* orthorhombic yttrium cobalt selenide Y₂CoSe (space group Cmcm, no. 63): r2SCAN lead of parallel spins with both orders on one structure -53.5 meV per magnetic atom, change of the lead of parallel spins for each 1% more volume -1.31 meV per magnetic atom, size of the moments with parallel spins over that in the opposed order 1.04, excess volume of parallel spins over the opposed order -0.32 %
* Cs2VSe3 (space group Cmcm): r2SCAN lead of parallel spins with both orders on one structure -0.1 meV per magnetic atom, change of the lead of parallel spins for each 1% more volume 0.00 meV per magnetic atom, size of the moments with parallel spins over that in the opposed order 1.00, excess volume of parallel spins over the opposed order 0.00 %
* ZrFe3Ge2 (space group P63/mmc): r2SCAN lead of parallel spins with both orders on one structure -51.4 meV per magnetic atom, change of the lead of parallel spins for each 1% more volume -0.16 meV per magnetic atom, size of the moments with parallel spins over that in the opposed order 1.00, excess volume of parallel spins over the opposed order -0.07 %
* rhombohedral nickel rhodium silicide NiRh₄Si₂ (space group R3̄m, no. 166): r2SCAN lead of parallel spins with both orders on one structure 28.7 meV per magnetic atom, change of the lead of parallel spins for each 1% more volume 1.41 meV per magnetic atom, size of the moments with parallel spins over that in the opposed order 1.32, excess volume of parallel spins over the opposed order 0.11 %
* orthorhombic intermetallic NdFe₂Al (space group Pmma, no. 51): r2SCAN (remark: 4f moments left out) lead of parallel spins with both orders on one structure 1.6 meV per magnetic atom, change of the lead of parallel spins for each 1% more volume -0.03 meV per magnetic atom, size of the moments with parallel spins over that in the opposed order 1.00, excess volume of parallel spins over the opposed order -0.02 %